First-principles data

| formula | symmetry | method | shear modulus G [GPa] | modulus of elasticity [GPa] |
|---|---|---|---|---|
| orthorhombic CdSeO4 (cadmium selenate) | Cmcm | r²SCAN+rVV10 | 25 | 65 |